At the HSE06+D3(BJ) level, a Se vacancy with added 2 F near the interface of amorphous Al2O3 on monolayer WSe2 (1.6 Å from interface 1 in monolayer WSe2) (remark: one site in one model; the passivant doesn't stay bonded at the defect; not checked against measurements) shows a binding energy (positive if bound) relative to 2 separate atoms of interstitial F 0.1 Å into the amorphous Al2O3 (Fermi level at the CBM of monolayer WSe2) of -0.64 eV.